{"formula": "aqueous [NbOF2(OH)(H2O)2]", "case": "octahedral, singlet", "xc": "B3LYP-D4/C-PCM with 12 explicit outer waters", "mean length of the Nb–F bonds [Å]": 1.978, "mean Nb=O distance [Å]": 1.746, "average Nb–OH bond length [Å]": 1.891, "mean Nb–O(H2O) bond length [Å]": 2.259, "number of hydrogen bonds donated to outer-sphere water molecules": 5, "H-bond count with outer waters (solute as acceptor)": 4}